First-principles data

WMo2Te2Se4 (P3m1) by r²SCAN+rVV10 => electron DOS effective mass 1.6 m0, 300 K effective density of conduction-band states N_C 4.9e+19 per cm³, ΔE to next CB 0.26 eV, hole effective mass 1.1 m0, valence band DOS mass 3.1 m0, valence-band effective DOS at room temperature 1.4e+20 per cm³